DFT results

* Ge15Se2 in P-3m1: r2SCAN+rVV10 shear modulus G 45 GPa, Young's modulus of elasticity 112 GPa
* M-fergusonite dysprosium tantalate: r2SCAN shear modulus G 79 GPa, Young's modulus of elasticity 205 GPa [expt.: DyTaO4 (phase not stated): Young's modulus 135.45 GPa]
* Ce6MgN8 in Fm-3m: r2SCAN shear modulus G 55 GPa, Young's modulus of elasticity 148 GPa
* Fe3NiAl4 in P4/mmm: r2SCAN shear modulus G 93 GPa, Young's modulus of elasticity 226 GPa
* RbAgZrSeS2 in P21/m: r2SCAN shear modulus G 19 GPa, Young's modulus of elasticity 48 GPa
* CuBe2P2N5 in Cmc21: r2SCAN+rVV10 shear modulus G 150 GPa, Young's modulus of elasticity 371 GPa
* Ir4Ge3Sb6Se3 in R-3: r2SCAN+rVV10 shear modulus G 61 GPa, Young's modulus of elasticity 154 GPa
* Mn5Al8 in C2/m: r2SCAN shear modulus G 87 GPa, Young's modulus of elasticity 201 GPa
* TaRu3 in P-6m2: r2SCAN shear modulus G 60 GPa, Young's modulus of elasticity 169 GPa
* Pa2ZrN3 in P-3m1: r2SCAN shear modulus G 123 GPa, Young's modulus of elasticity 315 GPa
* HfVGe in I4/mmm: r2SCAN shear modulus G 89 GPa, Young's modulus of elasticity 220 GPa
* CaB6 (calcium hexaboride) in Pm-3m: r2SCAN+rVV10 shear modulus G 92 GPa, Young's modulus of elasticity 232 GPa [expt.: Young's modulus 451 GPa (298 K)]